Computed values

Ta2O5 [Pmmn], +1.6% biaxial strain in the (100) plane; r2SCAN; cell length a 3.790 Å; cell length b 13.21 Å; lattice parameter c 3.938 Å; volumetric mass density 7.441 g/cm3; average nearest-neighbour interatomic distance 1.890 Å; maximum first-shell bond length around oxygen 2.240 Å; vs experiment: unstrained Ta2O5 (phase not stated): density = 8.2 g/cm³ (printed as specific gravity)
BeCu2SnTe4 [I-4]; HISS+SOC; calculated E_gap 1.01 eV
ScZrN2 [R-3m]; PBEsol; density of states N(E) averaged over approximately E_F ± 0.2 eV 0.241 states/eV per atom; average v_F 8.138 10⁵ m/s; Voigt–Reuss–Hill shear modulus 174.7 GPa; Hill Young's modulus E_H 421.7 GPa; C11 471.2 GPa; C12 117.5 GPa
BAl3SbAs3 [P3m1]; PET-OMAD-S (machine-learned potential) (remark: without LO-TO splitting); ω_max(Γ) 598 1/cm